We ran r2SCAN+rVV10 on r2SCAN geometries on amorphous SiO2 with one added Ir atom (mean over cells' lowest sites) (remark: not checked against measurements; a learned potential made the glass) and found that its trap level E_t − E_v (+/2+) is 1.17 eV, its trap level E_t − E_v (0/+) is 2.43 eV and its trap level E_t − E_v (−/0) is 4.27 eV.

When arsenic incorporated on the gallium sublattice in α-gallium oxide is calculated with DD-RSH-CAM (remark: the host's gap may be too wide), the trap level E_t − E_v (0/2+) is 4.56 eV and the trap depth E_c − E_t (0/2+) is 1.34 eV.

We ran G0W0 from r2SCAN + r2SCAN relaxation energies on palladium at an interstitial site in carbon (Fd-3m, #227) (remark: a lower state may be missing; not converged with the cell's size; less sure for a partly filled d or f shell; the host's gap may be too narrow; not checked against measurements) and found that its trap level E_t − E_v (0/+) is 1.74 eV and its trap level E_t − E_v (−/0) is 3.50 eV.

When lead incorporated on the zirconium sublattice in zirconia (P42/nmc, #137) is calculated with G0W0 from r2SCAN + r2SCAN relaxation energies (remark: spin-orbit coupling matters here, and is left out; the host's gap may be too narrow; the carriers probably lie mostly on the host's atoms; not converged with the cell's size; not checked against measurements), the trap level E_t − E_v (2−/0) is 2.99 eV.

When boron incorporated on the fluorine sublattice in rhombohedral yttrium oxyfluoride (R-3m, #166) is calculated with DD-RSH-CAM (remark: the carriers may be the host's own; a charge may not be stable; the host's gap may be too wide), the trap level E_t − E_v (3−/2−) is 7.27 eV, the trap depth E_c − E_t (3−/2−) is 1.26 eV, the trap level E_t − E_v (4−/3−) is 7.70 eV and the trap depth E_c − E_t (4−/3−) is 0.82 eV.

We ran HSE06 on r2SCAN geometries on amorphous Si3N4 with one added Sr atom (mean over cells' lowest sites) (remark: not checked against measurements; a learned potential made the glass; the guest binds to a flaw of the glass in some cells; a charge between them is left out, as it didn't stay on the guest) and found that its trap level E_t − E_v (0/2+) is 2.02 eV.

We ran DD-RSH-CAM on gold at an interstitial site in germanium (remark: an unsure finite-size correction; a lower state may be missing; the guest may have taken a host atom's site; spin-orbit coupling matters here, and is left out; less sure for a partly filled d or f shell; a charge may not be stable; this method missed its lab check) and found that its trap level E_t − E_v (−/+) is 0.60 eV and its trap depth E_c − E_t (−/+) is 0.11 eV.

When scandium incorporated on the gallium sublattice adjacent to the nitrogen vacancy in gallium nitride (net spin 0 μB at charge +1 and 1 μB at charge 0) is calculated with HSE06, the trap level E_t − E_v (0/+) is 2.68 eV and the trap depth E_c − E_t (0/+) is 0.53 eV.

We ran DD-RSH-CAM on chromium incorporated on the hafnium sublattice in ordered Hf0.5Zr0.5O2 (Cmmm, #65) (remark: less sure for a partly filled d or f shell; this method missed its lab check) and found that its trap level E_t − E_v (−/2+) is 1.48 eV, its trap depth E_c − E_t (−/2+) is 4.97 eV, its trap level E_t − E_v (2−/−) is 4.94 eV and its trap depth E_c − E_t (2−/−) is 1.51 eV.

We ran HSE06 on copper at an interstitial site in monoclinic hafnium oxide (net spin 0 μB at charge +1 and 1 μB at charge 0) (remark: one charge is never the lowest (negative U)) and found that its trap level E_t − E_v (0/+) is 5.01 eV and its trap depth E_c − E_t (0/+) is 0.71 eV.

When the In adatom defect in free-standing monolayer h-BN is calculated with r2SCAN+rVV10 (remark: the electrons may not be bound; such values missed their lab check), the trap level E_t − E_v (−/0) is 4.90 eV and the ε(0/-1) − E_vac is -1.14 eV.

We ran rev-vdW-DF2 on substitutional Ge on the S site in freestanding 1T-SnS2 monolayer (remark: such values missed their lab check) and found that its trap level E_t − E_v (2−/−) is 1.90 eV, its trap depth E_c − E_t (2−/−) is -0.42 eV and its ε(-1/-2) − E_vac is -5.04 eV.

We ran DD-RSH-CAM on strontium incorporated on the germanium sublattice in ordered Ge0.25Si0.75 (P-4m2, #115) (an ordered alloy) (remark: this method missed its lab check) and found that its trap level E_t − E_v (0/+) is 0.21 eV, its trap depth E_c − E_t (0/+) is 0.69 eV, its trap level E_t − E_v (−/0) is 0.50 eV and its trap depth E_c − E_t (−/0) is 0.39 eV.

When the oxygen vacancy adjacent to the oxygen vacancy in rutile germanium dioxide (in its lowest form at each charge) is calculated with DD-r2SCAN (remark: not checked against measurements), the trap level E_t − E_v (+/2+) is 3.72 eV, the rate of change with pressure of E_T − E_V for the (+2/+1) level is 6 meV/GPa and the ∂(E_CBM − ε(+2/+1))/∂P is 47 meV/GPa.

We ran rev-vdW-DF2 on free-standing 2H-MoTe2 monolayer with Au at the Te site (remark: such values missed their lab check) and found that its trap level E_t − E_v (0/+) is 0.33 eV, its trap depth E_c − E_t (0/+) is 0.78 eV, its ε(+1/0) − E_vac is -4.75 eV, its trap level E_t − E_v (−/0) is 0.99 eV, its trap depth E_c − E_t (−/0) is 0.12 eV and its ε(0/-1) − E_vac is -4.09 eV.

When Al on W's site in 2H-WS2 (P63/mmc) is calculated with G0W0 from r2SCAN + r2SCAN+rVV10 relaxation energies (remark: a lower state may be missing; the carriers may be the host's own; a doubtful quasiparticle; not converged with the cell's size; not checked against measurements), the trap level E_t − E_v (−/0) is 0.39 eV.

When bismuth incorporated on the lanthanum sublattice in hexagonal lanthanum oxide (P-3m1, #164) is calculated with G0W0 from r2SCAN + r2SCAN relaxation energies (remark: spin-orbit coupling matters here, and is left out; r2SCAN misplaces the host's 4f levels; the host's gap may be too narrow; not converged with the cell's size; not checked against measurements), the trap level E_t − E_v (2−/0) is 4.24 eV.

We ran HSE06 on B on Ta's site in B-Ta2O5 (C2/c) (remark: the carriers may be the host's own; a charge may not be stable; the host's gap is unsure) and found that its trap level E_t − E_v (3+/4+) is 0.44 eV and its trap depth E_c − E_t (3+/4+) is 4.32 eV.

We ran HSE06 on r2SCAN geometries on amorphous Al2SiO5 with one added Cu atom (mean over cells' lowest sites) (remark: not checked against measurements; a learned potential made the glass) and found that its trap level E_t − E_v (+/2+) is 1.52 eV and its trap level E_t − E_v (−/+) is 4.32 eV.

When Cu on Zn's site next to a vacancy of O in wurtzite ZnO (P63mc) (in its lowest form at each charge) is calculated with DD-r2SCAN (remark: not checked against measurements), the trap level E_t − E_v (+/2+) is 2.18 eV, the rate of change with pressure of E_T − E_V for the (+2/+1) level is -16 meV/GPa and the ∂(E_CBM − ε(+2/+1))/∂P is 31 meV/GPa.

When substitutional rhenium on the molybdenum sublattice of an unsupported 2H-MoS2 monolayer at 2% tensile biaxial strain is calculated with rev-vdW-DF2 (remark: depends on the cell's size; such values missed their lab check), the trap level E_t − E_v (0/+) is 0.83 eV, the trap depth E_c − E_t (0/+) is 0.48 eV and the ε(+1/0) − E_vac is -5.22 eV.

When amorphous InGaZnO4 with one added Tl atom (mean over cells' lowest sites) is calculated with DD-PBE0 on r2SCAN geometries (remark: not checked against measurements; a learned potential made the glass; charge or spin leaves the guest in some cells; an electronic state is unsure; a charge between them is left out, as it didn't stay on the guest), the trap level E_t − E_v (+/3+) is 1.95 eV.

When Al on Zn's site next to a vacancy of In in InGaZnO4 (P2/m) (with its cations ordered, in its lowest form at each charge) is calculated with DD-r2SCAN (remark: not checked against measurements), the trap level E_t − E_v (2−/−) is 1.94 eV, the rate of change with pressure of E_T − E_V for the (-1/-2) level is -5 meV/GPa and the ∂(E_CBM − ε(-1/-2))/∂P is 28 meV/GPa.

When phosphorus incorporated on the germanium sublattice in orthorhombic germanium selenide is calculated with r2SCAN+rVV10 with HSE06 band edges (remark: this method missed its lab check), the trap level E_t − E_v (−/+) is 0.88 eV and the trap depth E_c − E_t (−/+) is 0.47 eV.

When cobalt incorporated on the silicon sublattice in 4H-silicon carbide (on the hexagonal site of Si, net spin 1 μB at charge 0 and 2 μB at charge -1, in a metastable form at charge -1) is calculated with HISS (remark: this method missed its lab check), the trap level E_t − E_v (−/0) is 1.37 eV and the trap depth E_c − E_t (−/0) is 2.31 eV.

When the O-site N dopant in amorphous InGaZnO (In/Ga/Zn = 2/1/2) (at an O site originally bonded to Ga at 1.82 Å, In at 2.17 Å, In at 2.27 Å, In at 2.31 Å) is calculated with r2SCAN (remark: a learned potential made the glass; not checked against measurements, and a related check on crystals missed; one site in one model), the trap level E_t − E_v (−/+) is 0.21 eV.

We ran DD-RSH-CAM on interstitial Cl in HfSiO4 (I41/amd) (remark: a lower state may be missing; this method missed its lab check) and found that its trap level E_t − E_v (0/+) is 3.58 eV, its trap depth E_c − E_t (0/+) is 5.29 eV, its trap level E_t − E_v (−/0) is 3.85 eV and its trap depth E_c − E_t (−/0) is 5.01 eV.

When Ge on Be's site in wurtzite BeO (P63mc) is calculated with G0W0 from r2SCAN + r2SCAN relaxation energies (remark: not converged with the cell's size; an unsure finite-size correction; a charge may not be stable; the host's gap may be too narrow; not checked against measurements), the trap level E_t − E_v (4−/3−) is 9.35 eV.

We ran rev-vdW-DF2 on a vacancy of Se in free-standing monolayer WSe2 (2H) under 4% biaxial tension (remark: such values missed their lab check) and found that its trap level E_t − E_v (−/0) is 1.33 eV, its trap depth E_c − E_t (−/0) is -0.24 eV and its ε(0/-1) − E_vac is -4.09 eV.

We ran r2SCAN with HSE06 band edges on zinc incorporated on the indium sublattice in cubic indium oxide (on the 24d site with 6 O neighbours at a mean 2.19 Å) (remark: the host's gap may be too narrow; the carriers probably lie mostly on the host's atoms; this method missed its lab check) and found that its trap level E_t − E_v (+/2+) is 0.58 eV, its trap depth E_c − E_t (+/2+) is 2.02 eV, its trap level E_t − E_v (0/+) is 0.88 eV, its trap depth E_c − E_t (0/+) is 1.73 eV, its trap level E_t − E_v (−/0) is 1.28 eV and its trap depth E_c − E_t (−/0) is 1.32 eV.

We ran HSE06 on O_i in a-In-Ga-Zn-O (In:Ga:Zn = 3:1:1) (at a site where it rests at charge 0 as a peroxide ion, with O bonded to In at 2.16 Å, In at 2.19 Å, and O bonded to In at 2.16 Å, In at 2.19 Å, Zn at 2.48 Å) (remark: a learned potential made the glass; not checked against measurements, and a related check on crystals missed; one site in one model) and found that its trap level E_t − E_v (2−/0) is 1.48 eV.

We ran DD-r2SCAN on zinc incorporated on the aluminum sublattice adjacent to hydrogen at an interstitial site in aluminum nitride (in its lowest form at each charge) (remark: the pair may not be bound; not checked against measurements) and found that its trap level E_t − E_v (2−/0) is 4.57 eV, its rate of change with pressure of E_T − E_V for the (0/-2) level is 1 meV/GPa and its ∂(E_CBM − ε(0/-2))/∂P is 43 meV/GPa.